Calculated properties

DFT-PBE run on Al1 O4 V1 (Cmmm, No. 65) finished: arithmetic mean of the Voigt and Reuss shear moduli = 114.6 GPa, Young's modulus E in the Hill approximation = 289.0 GPa, Poisson's ratio from the Hill-averaged bulk and shear moduli = 0.261, aggregate compressional wave velocity V_P = 9.280 km s⁻¹, polycrystalline transverse sound velocity = 5.277 km s⁻¹
MACE-MPA-0 (machine-learned potential) run on Cr1 N2 Nb1 (P-6m2, No. 187) finished: arithmetic mean of the Voigt and Reuss shear moduli = 133.0 GPa, Young's modulus E in the Hill approximation = 343.4 GPa, elastic constant C11 = 442.4 GPa, elastic constant C12 = 138.6 GPa, elastic constant C13 = 169.3 GPa, elastic constant C33 = 682.2 GPa
SevenNet-l3i5+D3(BJ) (machine-learned potential) run on Fe1 S2 Se2 Zr2 (Cm, No. 8) finished: arithmetic mean of the Voigt and Reuss shear moduli = 24.41 GPa, Young's modulus E in the Hill approximation = 65.20 GPa
MACE-MPA-0 (machine-learned potential) run on LuGaGe (Imma) finished: arithmetic mean of the Voigt and Reuss shear moduli = 14.38 GPa, Young's modulus E in the Hill approximation = 40.15 GPa
SevenNet-l3i5 (machine-learned potential) run on Co5 Fe6 Pt1 (Pmmm, No. 47) (remark: doubtful: it relaxed to a cell whose proportions differ from the given one's by over 8%) finished: arithmetic mean of the Voigt and Reuss shear moduli = 46.27 GPa, Young's modulus E in the Hill approximation = 124.4 GPa, Poisson's ratio from the Hill-averaged bulk and shear moduli = 0.344, aggregate compressional wave velocity V_P = 4.439 km s⁻¹, polycrystalline transverse sound velocity = 2.163 km s⁻¹, Debye temperature Θ_D from the average sound velocity = 320.2 K
PET-OMAD-S (machine-learned potential) run on In3PAs2 (Imm2) finished: arithmetic mean of the Voigt and Reuss shear moduli = 27.24 GPa, Young's modulus E in the Hill approximation = 70.35 GPa, Poisson's ratio from the Hill-averaged bulk and shear moduli = 0.291, empirically estimated Vickers hardness = 4.113 GPa, aggregate compressional wave velocity V_P = 4.165 km s⁻¹, polycrystalline transverse sound velocity = 2.260 km s⁻¹
PET-OMat-S (machine-learned potential) run on Au2 Ge1 S3 (Fdd2, No. 43) finished: arithmetic mean of the Voigt and Reuss shear moduli = 11.64 GPa, Young's modulus E in the Hill approximation = 30.68 GPa, energy difference ΔE with respect to the Cc phase = -12.09 meV/atom, Poisson's ratio from the Hill-averaged bulk and shear moduli = 0.318, aggregate compressional wave velocity V_P = 2.560 km s⁻¹, polycrystalline transverse sound velocity = 1.324 km s⁻¹
PET-OMat-S (machine-learned potential) run on RuPtPdNi (Pmmm) finished: arithmetic mean of the Voigt and Reuss shear moduli = 88.62 GPa, Young's modulus E in the Hill approximation = 234.2 GPa, Poisson's ratio from the Hill-averaged bulk and shear moduli = 0.322, aggregate compressional wave velocity V_P = 4.951 km s⁻¹, polycrystalline transverse sound velocity = 2.538 km s⁻¹, Debye temperature Θ_D from the average sound velocity = 351.9 K
MACE-MPA-0 (machine-learned potential) run on LaCo2GeSi (I4mm) finished: arithmetic mean of the Voigt and Reuss shear moduli = 67.01 GPa, Young's modulus E in the Hill approximation = 167.0 GPa, elastic constant C11 = 194.2 GPa, elastic constant C12 = 58.14 GPa, elastic constant C13 = 79.15 GPa, elastic constant C33 = 164.8 GPa
MACE-MPA-0 (machine-learned potential) run on Al1 Ga1 S3 (Cm, No. 8) finished: arithmetic mean of the Voigt and Reuss shear moduli = 30.54 GPa, Young's modulus E in the Hill approximation = 80.07 GPa, Poisson's ratio from the Hill-averaged bulk and shear moduli = 0.311, aggregate compressional wave velocity V_P = 5.843 km s⁻¹, polycrystalline transverse sound velocity = 3.061 km s⁻¹, Debye temperature Θ_D from the average sound velocity = 377.7 K
DFT-PBEsol run on In2 S4 Zn1 (Fd-3m, No. 227), at the lattice parameters of NiIn2S4 finished: arithmetic mean of the Voigt and Reuss shear moduli = 30.42 GPa, Young's modulus E in the Hill approximation = 82.99 GPa, elastic constant C11 = 124.5 GPa, elastic constant C12 = 90.57 GPa, elastic constant C44 = 44.94 GPa
SevenNet-0 (machine-learned potential) run on Ta3VC4 (Pm-3m) finished: arithmetic mean of the Voigt and Reuss shear moduli = 122.5 GPa, Young's modulus E in the Hill approximation = 327.7 GPa, elastic constant C11 = 618.8 GPa, elastic constant C12 = 194.2 GPa, elastic constant C44 = 83.37 GPa, Poisson's ratio from the Hill-averaged bulk and shear moduli = 0.337
r2SCAN+D3(BJ) run on Al1 As2 B1 (R3m, No. 160) finished: arithmetic mean of the Voigt and Reuss shear moduli = 65.73 GPa, Young's modulus E in the Hill approximation = 159.8 GPa, elastic constant C11 = 175.3 GPa, elastic constant C12 = 41.74 GPa, elastic constant C13 = 43.75 GPa
SevenNet-l3i5+D3(BJ) (machine-learned potential) run on Ba2Hf7S16 (R-3) finished: arithmetic mean of the Voigt and Reuss shear moduli = 32.42 GPa, Young's modulus E in the Hill approximation = 85.74 GPa, elastic constant C11 = 130.3 GPa, elastic constant C12 = 62.60 GPa, elastic constant C13 = 58.10 GPa, elastic constant C33 = 109.5 GPa
MACE-MPA-0+D3(BJ) (machine-learned potential) run on layered hexagonal AlN (P6_3/mmc, No. 194), 10 GPa finished: arithmetic mean of the Voigt and Reuss shear moduli = 133.6 GPa, Young's modulus E in the Hill approximation = 344.1 GPa, enthalpy relative to the wurtzite phase = 56.81 meV/atom; vs measured: AlN (P63mc) at ambient pressure: shear modulus 126 GPa (ceramic, hot-pressed); AlN (hexagonal, P63mc) at ambient pressure: Young's modulus 345 GPa
PBE+SOC run on rock-salt MgS finished: arithmetic mean of the Voigt and Reuss shear moduli = 52.22 GPa, Young's modulus E in the Hill approximation = 127.1 GPa, elastic constant C11 = 140.6 GPa, elastic constant C12 = 41.86 GPa, elastic constant C44 = 54.21 GPa
DFT (LDA) run on O2 Si1 (R32, No. 155) finished: arithmetic mean of the Voigt and Reuss shear moduli = 22.13 GPa, Young's modulus E in the Hill approximation = 59.03 GPa, elastic constant C11 = 67.65 GPa, elastic constant C12 = 27.14 GPa, elastic constant C13 = 56.98 GPa; vs measured: O2 Si1 (amorphous): Young's modulus 73.1 GPa (293 K); O2 Si1 (amorphous, glass): shear modulus 31 GPa
PET-OMat-S (machine-learned potential) run on Fe2SbTe (P-6m2) finished: arithmetic mean of the Voigt and Reuss shear moduli = 46.73 GPa, Young's modulus E in the Hill approximation = 100.3 GPa, elastic constant C11 = 105.6 GPa, elastic constant C12 = 30.93 GPa, elastic constant C13 = -5.39 GPa, elastic constant C33 = 105.3 GPa
PET-MAD-S 1.6 (machine-learned potential) run on Si3 Sn1 (P-4m2, No. 115), at the lattice parameters of GeSi3 finished: arithmetic mean of the Voigt and Reuss shear moduli = 39.02 GPa, Young's modulus E in the Hill approximation = 105.8 GPa, elastic constant C11 = 183.3 GPa, elastic constant C12 = 81.00 GPa, elastic constant C13 = 103.6 GPa, elastic constant C33 = 157.0 GPa
MACE-MPA-0 (machine-learned potential) run on C4 Hf1 Ta3 (Pm-3m, No. 221), at the lattice parameters of Ta3NbC4 finished: arithmetic mean of the Voigt and Reuss shear moduli = 239.4 GPa, Young's modulus E in the Hill approximation = 594.6 GPa, elastic constant C11 = 774.7 GPa, elastic constant C12 = 188.1 GPa, elastic constant C44 = 209.0 GPa, Poisson's ratio from the Hill-averaged bulk and shear moduli = 0.242
PET-OMat-S (machine-learned potential) run on Zr2NbCN2 (I4mm) finished: arithmetic mean of the Voigt and Reuss shear moduli = 144.9 GPa, Young's modulus E in the Hill approximation = 363.1 GPa, elastic constant C11 = 428.2 GPa, elastic constant C12 = 192.4 GPa, elastic constant C13 = 122.8 GPa, elastic constant C33 = 473.5 GPa
PET-OMat-S+D3(BJ) (machine-learned potential) run on Bi1 Cl8 Nb1 (C2/m, No. 12) finished: arithmetic mean of the Voigt and Reuss shear moduli = 5.95 GPa, Young's modulus E in the Hill approximation = 15.24 GPa
PET-OMat-S (machine-learned potential) run on Al4 Co1 Ni1 Rh2 (P4/mmm, No. 123) finished: arithmetic mean of the Voigt and Reuss shear moduli = 58.08 GPa, Young's modulus E in the Hill approximation = 156.8 GPa, elastic constant C11 = 196.8 GPa, elastic constant C12 = 171.7 GPa, elastic constant C13 = 151.4 GPa, elastic constant C33 = 229.2 GPa
MACE-MPA-0 (machine-learned potential) run on Al1 Cu2 O4 Sc1 (C2/m, No. 12) finished: arithmetic mean of the Voigt and Reuss shear moduli = 59.13 GPa, Young's modulus E in the Hill approximation = 156.7 GPa, Poisson's ratio from the Hill-averaged bulk and shear moduli = 0.325, aggregate compressional wave velocity V_P = 6.987 km s⁻¹, polycrystalline transverse sound velocity = 3.557 km s⁻¹, Debye temperature Θ_D from the average sound velocity = 523.0 K
PET-OMat-S (machine-learned potential) run on As1 Cr2 Cu2 P1 (P4mm, No. 99) finished: arithmetic mean of the Voigt and Reuss shear moduli = 56.03 GPa, Young's modulus E in the Hill approximation = 143.9 GPa, elastic constant C11 = 189.6 GPa, elastic constant C12 = 79.30 GPa, elastic constant C13 = 65.82 GPa, elastic constant C33 = 197.5 GPa
PET-OMat-S (machine-learned potential) run on N3 Sc2 Y1 (Immm, No. 71) finished: arithmetic mean of the Voigt and Reuss shear moduli = 133.8 GPa, Young's modulus E in the Hill approximation = 319.7 GPa, Poisson's ratio from the Hill-averaged bulk and shear moduli = 0.195, aggregate compressional wave velocity V_P = 8.538 km s⁻¹, polycrystalline transverse sound velocity = 5.258 km s⁻¹, Debye temperature Θ_D from the average sound velocity = 741.7 K
PET-OMat-S (machine-learned potential) run on C5 Nb4 Ta1 (Amm2, No. 38) finished: arithmetic mean of the Voigt and Reuss shear moduli = 84.98 GPa, Young's modulus E in the Hill approximation = 230.4 GPa, Poisson's ratio from the Hill-averaged bulk and shear moduli = 0.356, aggregate compressional wave velocity V_P = 6.615 km s⁻¹, polycrystalline transverse sound velocity = 3.130 km s⁻¹, Debye temperature Θ_D from the average sound velocity = 461.5 K
SevenNet-l3i5 (machine-learned potential) run on Co1 O1 Pd1 S1 (R3m, No. 160) finished: arithmetic mean of the Voigt and Reuss shear moduli = 33.03 GPa, Young's modulus E in the Hill approximation = 91.95 GPa, elastic constant C11 = 161.8 GPa, elastic constant C12 = 114.1 GPa, elastic constant C13 = 87.37 GPa, elastic constant C33 = 459.7 GPa
PET-OMAD-S+D3(BJ) (machine-learned potential) run on Ga1 In1 S2 (P-3m1, No. 164) finished: arithmetic mean of the Voigt and Reuss shear moduli = 19.89 GPa, Young's modulus E in the Hill approximation = 50.93 GPa, elastic constant C11 = 90.02 GPa, elastic constant C12 = 32.30 GPa, elastic constant C13 = 16.53 GPa, elastic constant C33 = 53.77 GPa
PET-OMat-S (machine-learned potential) run on LaRuFe2O6 (R3) finished: arithmetic mean of the Voigt and Reuss shear moduli = 49.43 GPa, Young's modulus E in the Hill approximation = 132.9 GPa, elastic constant C11 = 243.8 GPa, elastic constant C12 = 128.4 GPa, elastic constant C13 = 102.5 GPa, elastic constant C33 = 165.4 GPa
DFT-PBEsol run on beta-HgS finished: arithmetic mean of the Voigt and Reuss shear moduli = 15.87 GPa, Young's modulus E in the Hill approximation = 43.77 GPa, elastic constant C11 = 71.09 GPa, elastic constant C12 = 54.68 GPa, elastic constant C44 = 24.64 GPa, Poisson's ratio from the Hill-averaged bulk and shear moduli = 0.379; vs measured: C11 81.3 GPa (β, 300 K), C12 62.2 GPa (β, 300 K), C44 26.4 GPa (cubic)
PET-OMat-S (machine-learned potential) run on Al2 Mn1 Ni3 (P4/mmm, No. 123) finished: arithmetic mean of the Voigt and Reuss shear moduli = 52.15 GPa, Young's modulus E in the Hill approximation = 140.6 GPa, elastic constant C11 = 171.1 GPa, elastic constant C12 = 145.4 GPa, elastic constant C13 = 143.4 GPa, elastic constant C33 = 181.2 GPa